With r²SCAN-L, we obtain for Sb substituting for Ge (Sb$_{\mathrm{Ge}}$) (site 4 of 7) in SnGe$_{5}$ in Pmm2, no. 25 (1 out of 20) (remark: doubtful: it includes the strain energy of another functional's geometry) a substitution energy of 0.7 eV. Calculations on Br substituting for O (Br$_{\mathrm{O}}$) (site 3 of 3) in Sr$_{2}$SnO$_{4}$ in P4$_{2}$/ncm, no. 138 (1 out of 16) with PBEsol yield a substitution energy of 3.7 eV.